SevenNet-0 (machine-learned potential) predicts that the (11-20) face of Ga3N2P [P3m1] (8.5-Å-thick slab) has an E_surf of 0.38 J m⁻².

r2SCAN predicts that the (100) face of Hf2Au3 [P4/nmm] (3.5-Å-thick slab) has an E_surf of 1.71 J m⁻².

MACE-MPA-0 (machine-learned potential) gives the (110) face of NbRu3Ge2 [P4/mmm] (6.3-Å-thick slab) an E_surf of 1.64 J m⁻².

PBEsol gives the (0001) face of Ni3In [P6_3/mmc] (4.2-Å-thick slab) an E_surf of 1.67 J m⁻².

PET-OMAD-S (machine-learned potential) gives the (010) surface of RbC [Pnma] (7.0 Å film) an E_surf of 0.27 J m⁻².

LDA predicts that the (100) face of ScFeCo2Sb2 [Pmn2_1] (8.3-Å-thick slab) (remark: doubtful: it includes the strain energy of another functional's geometry) has an E_surf of 1.85 J m⁻².

HISS gives the (110) face of NaCdAs [F-43m] (9.2-Å-thick slab) (remark: doubtful: it includes the strain energy of another functional's geometry) an E_surf of 0.37 J m⁻².

PBEsol gives the (110) face of ZnAl3 [P4/mmm] (8.0-Å-thick slab) an E_surf of 1.08 J m⁻².

r2SCAN gives the (101) surface of Ti2Ge [P4/nmm] (9.7 Å film) an E_surf of 2.39 J m⁻².

vdW-DF2 gives the (110) surface of Hf2Nb2Zn [I4/mmm] (4.7 Å film) (remark: doubtful: it includes the strain energy of another functional's geometry) an E_surf of 1.70 J m⁻².

HISS predicts that the (001) face of Ti6AuGa5 [Immm] (17.7-Å-thick slab) (remark: doubtful: it includes the strain energy of another functional's geometry) has an E_surf of 1.89 J m⁻².

HSE06 predicts that the (10-10) face of Mg2Ag3In [P-3m1] (12.2-Å-thick slab) (remark: doubtful: it includes the strain energy of another functional's geometry) has an E_surf of 0.91 J m⁻².

HSE06 predicts that the (11-20) face of CsScS2 [R3m] (5.7-Å-thick slab) has an E_surf of 0.47 J m⁻².

vdW-DF2 predicts that the (110) face of Zr5MoRh4 [P4/mmm] (9.3-Å-thick slab) (remark: doubtful: it includes the strain energy of another functional's geometry) has an E_surf of 1.47 J m⁻².

r2SCAN+SOC gives the (101) face of Nb2Si [I4/mcm] (5.9-Å-thick slab) (remark: doubtful: it includes the strain energy of another functional's geometry) an E_surf of 2.50 J m⁻².

r2SCAN predicts that the (10-10) face of Mn3Sn [P6_3/mmc] (9.3-Å-thick slab) (remark: doubtful) has an E_surf of 1.01 J m⁻².

WC gives the (010) face of Y2Rh2In [Immm] (11.6-Å-thick slab) (remark: doubtful: it includes the strain energy of another functional's geometry) an E_surf of 1.63 J m⁻².

HSE06 predicts that the (10-10) face of CaHgSn [P6_3mc] (8.3-Å-thick slab) (remark: doubtful: it includes the strain energy of another functional's geometry) has an E_surf of 0.94 J m⁻².

HSE06 gives the (100) face of MnCo4Ni8 [C2/m] (11.7-Å-thick slab) (remark: doubtful: it includes the strain energy of another functional's geometry) an E_surf of 1.85 J m⁻².

WC predicts that the (10-10) face of Ba2SrAu6 [P6/mmm] (7.1-Å-thick slab) (remark: doubtful: it includes the strain energy of another functional's geometry) has an E_surf of 0.95 J m⁻².

PBEsol gives the (110) surface of Ni2Ge3O8 [C2/m] (4.9 Å film) an E_surf of 1.23 J m⁻².

SevenNet-0 (machine-learned potential) predicts that the (10-11) surface of SrLa2 [P-3m1] (9.3 Å film) has an E_surf of 0.23 J m⁻².

r2SCAN predicts that the (100) face of Ni2MnGa [I4/mmm] (7.5-Å-thick slab) (remark: doubtful: it includes the strain energy of another functional's geometry) has an E_surf of 1.94 J m⁻².

PET-OMAD-S (machine-learned potential) predicts that the (110) face of ZrWO4 [I4_1/amd] (7.0-Å-thick slab) has an E_surf of 1.38 J m⁻².